Computed values

Crystal  Symmetry  Theory  Modulus of elasticity in shear [GPa]  Elastic modulus (E) [GPa]
Sr5CuO3(O2)3  P2/c  r2SCAN+U+rVV10  38  100